Calculated properties

* Ga2AlN3 (P6_3mc, No. 186), -3% (10-10) biaxial strain: mBJ mean electron effective mass 0.29 electron masses